Computed values

- TaCl$_{2}$F$_{2}$ (Immm): r2SCAN+rVV10 electron DOS mass m$_{de}$ 4.7 m₀, effective density of states at the conduction band edge at 300 K 2.6e+20 per cm³, E$_{CB2}$ − E$_{CB1}$ 0.36 eV, hole effective mass m$_{p}$* 6.6 m₀, effective hole mass for density of states calculations 19 m₀, N$_{v}$ at 300 K 2.1e+21 per cm³